tetragonal WO3 [P4/nmm]; BLYP; bulk modulus 134 GPa; vs experiment: WO3 (P21/c): bulk modulus = 27 GPa
ordered KI0.75Cl0.25 [Pm-3m]; PET-MAD-S 1.6+D3(BJ) (machine-learned potential); bulk modulus 14 GPa
Pb2ZrTiO6 [P4mm]; r2SCAN; bulk modulus 108 GPa; vs experiment: PbZr0.5Ti0.5O3 (alloy): bulk modulus = 76 GPa (ceramic, sample possibly porous)
Sr2TiFeO6 [Fm-3m]; r2SCAN; bulk modulus 179 GPa